Compound  System  Method  Remark  Average length of the stretching bonds [Å]  Cartesian spring constant between the bonded atoms along the internuclear axis [eV/Å²]  Share of the assigned vibration in the band [%]
SiO₂(101) (α-cristobalite, 4.9 single silanols/nm²)  band of the Si-O stretch of OH bonded to Si (mixed with the motion of the slab's own bonds; bend of OH bonded to Si; the higher in wavenumber of 2 such; 2 modes per cell) at the reacting site after the step O-H* + SiMe3(NEt2) → O-SiMe2(NEt2)* + CH4, 1.6 nm² cell  r²SCAN+rVV10  the product may have lower forms  1.619  26.8  67